crystal & symmetry & case & functional & remark & highest optical phonon frequency at Γ [cm⁻¹] \\
\hline
AgCd2GaTe4 & I-42m & -0.5% (001) biaxial strain & hybrid DFT (HSE06) & without LO-TO splitting & 198 \\
Y6BiO12 & R-3 & -1.6% uniaxial deformation along [0001] & DFT (PBEsol) & without LO-TO splitting & 625 \\
Cd4Bi & P-3m1 & - & DFT (PBEsol) & without LO-TO splitting & 139 \\
La3YO & Pm-3m & under 1.5 GPa pressure & MACE-MPA-0 (machine-learned potential) & without LO-TO splitting & 273 \\
MgLu3O & Pm-3m & - & DFT (PBEsol) & without LO-TO splitting & 377 \\
Li4Se3S & P3m1 & sheared by +3.6% between the [0001] and [11-20] axes & DFT (PBEsol) & without LO-TO splitting & 343 \\
CoGe2 & Cmce & +0.75% (001) biaxial strain & DFT (PBEsol) & without LO-TO splitting & 292 \\
MgPb2HgTe4 & P2/m & - & DFT (r2SCAN) & without LO-TO splitting & 174 \\
NaNbS3 & R-3 & - & AM05 & without LO-TO splitting & 401 \\
Sr2PdCuAs2 & P-6m2 & - & DFT (PBEsol) & without LO-TO splitting & 241 \\
In2ZnGeN4 & I-4 & - & hybrid DFT (HSE06) & without LO-TO splitting & 713 \\
Ba2PbSnSe3S & Pm & - & DFT (PBEsol) & without LO-TO splitting & 189 \\